r2SCAN+rVV10 and r2SCAN predicts that C4H6FN3Zn (I-42d) has a strongest IR peak position of 1427 1/cm, an integrated molar absorption coefficient of the strongest IR band of 235 km/mol, an IR intensity summed over all modes of 1500 km/mol and a highest polar LO phonon frequency of 3146 1/cm. r2SCAN+U predicts that HfV3O9 (Cc) has a formation enthalpy of -2.69 eV atom⁻¹. r2SCAN+U+rVV10 gives Cs3Mo2Br9 (P63/mmc) (at 300 K) a lattice thermal conductivity (kL) of 0.42 W/m·K, a κL (isotopically pure) of 0.43 W/m·K, a lattice thermal conductivity κL for 100 nm grains of 0.37 W/m·K, a lattice component of thermal diffusivity of 0.35 mm²/s, a heat capacity at constant volume (Cv) of 1.20 MJ/(m³ K) and a mode-heat-capacity-weighted average anharmonic linewidth as a percentage of frequency of 4.5. DFT (r2SCAN) predicts that gold oxychloride (R-3) has a phonon cut-off frequency ν_max of 643 1/cm, a maximum longitudinal phonon frequency at the Gamma point of 641 1/cm, a centroid of the phonon DOS of 277 1/cm, a Debye temperature from the first moment of the phonon density of states of 531 K, a largest phonon DOS gap of 159 1/cm and an E_ZPE of 51.5 meV/atom. DFT (r2SCAN) predicts that CuAl2-type NiTa2 (I4/mcm) (T = 600 K) (remark: metallic, and in good metals electrons carry most of the heat; by r2SCAN, their part is 18 W/(m K) at 300 K; the lattice part leaves out scattering by electrons, so may be too high) has a κL along a of 8.0 W/m·K, a b-axis lattice thermal conductivity of 8.0 W/m·K and a lattice part of the thermal conductivity along c of 12 W/m·K. DFT (r2SCAN) gives Al7Au3Ca (R-3c) a √⟨u_c²⟩ of Ca at 298 K of 0.083 Å, a u_rms of Ca perpendicular to c at 298 K of 0.088 Å, a √⟨u_c²⟩ of Au at 298 K of 0.071 Å, a u_rms of Au perpendicular to c at 298 K of 0.077 Å, a √⟨u_c²⟩ of Al at 298 K of 0.085 Å and a u_rms of Al perpendicular to c at 298 K of 0.092 Å. DFT (r2SCAN) predicts that Mg11Ba6F34 (P-1) has an rms vibrational amplitude of barium along a single axis at T = 0 K of 0.039 Å, an rms vibrational amplitude of magnesium along a single axis at T = 0 K of 0.050 Å and an rms vibrational amplitude of fluorine along a single axis at T = 0 K of 0.063 Å. DFT (r2SCAN) predicts that Heusler GaMnCo2 (Fm-3m) has a mean Co on-site force constant of 172 N/m, a mean Mn on-site force constant of 189 N/m and a mean Ga on-site force constant of 173 N/m. r2SCAN+rVV10 predicts that Cu2SiTe3 (Cc) (T = 300 K) has a lattice thermal conductivity (kL) of 7.0 W/m·K, a κL (isotopically pure) of 7.1 W/m·K, a lattice thermal conductivity κL for 100 nm grains of 3.1 W/m·K, a lattice component of thermal diffusivity of 4.6 mm²/s, a heat capacity at constant volume (Cv) of 1.53 MJ/(m³ K) and a mode-heat-capacity-weighted average anharmonic linewidth as a percentage of frequency of 1.2. r2SCAN+SOC gives holes in YMgGa (P-62m) (remark: The undoped crystal's own electrons and holes change the coefficient by 10 μV/K or more up to 10²⁰ per cm³ at 300 K, up to 10²¹ at 600 K and up to 10²¹ at 900 K, and the second set's often at heavier doping and lower temperature too. Those values, of which some even have their sign reversed, hang on the overlap, and on giving electrons and holes the same relaxation time. r2SCAN can close a real gap. HSE06 gives these bands no gap) a (PF/τ)_max (300 K) of 3.2 ×10¹⁰ W/(m K² s), a (PF/τ)_max (600 K) of 10 ×10¹⁰ W/(m K² s) and a (PF/τ)_max (900 K) of 12 ×10¹⁰ W/(m K² s). r2SCAN+SOC predicts that conduction-band electrons in SnScAgS4 (Imma) (remark: The undoped crystal's own electrons and holes change the coefficient by 10 μV/K or more up to 10¹⁸ per cm³ at 600 K and up to 10¹⁹ at 900 K, and the second set's often at heavier doping and lower temperature too. Those values hang on the gap, and on giving electrons and holes the same relaxation time. r2SCAN usually makes a gap too narrow. HSE06 gives these bands a gap of 0.92 eV) has a (PF/τ)_max (300 K) of 3.7 ×10¹⁰ W/(m K² s), a (PF/τ)_max (600 K) of 14 ×10¹⁰ W/(m K² s) and a (PF/τ)_max (900 K) of 28 ×10¹⁰ W/(m K² s). r2SCAN+rVV10 predicts that magnesium selenide (R3m) has a cell volume per atom of 26.0 Å³ per atom. HSE06+SOC gives sodium arsenide (P63/mmc) a carrier concentration n = p in the undoped material at 600 K of 3.3e+16 per cm³ and a carrier concentration n = p in the undoped material at 900 K of 6e+17 per cm³. r2SCAN and HSE06 predicts that BaPdF5 (C2/c) has a highest polar LO phonon frequency of 609 1/cm. HSE06+SOC gives holes in SrAg2SiSe2S2 (C2) a (PF/τ)_max (300 K) of 2.8 ×10¹⁰ W/(m K² s), a (PF/τ)_max (600 K) of 7.6 ×10¹⁰ W/(m K² s) and a (PF/τ)_max (900 K) of 14 ×10¹⁰ W/(m K² s). DFT (r2SCAN) gives CrLiS2 (P-3m1) a √⟨u_c²⟩ of Li at 298 K of 0.123 Å, a u_rms of Li perpendicular to c at 298 K of 0.153 Å, a √⟨u_c²⟩ of Cr at 298 K of 0.075 Å, a u_rms of Cr perpendicular to c at 298 K of 0.071 Å, a √⟨u_c²⟩ of S at 298 K of 0.080 Å and a u_rms of S perpendicular to c at 298 K of 0.075 Å.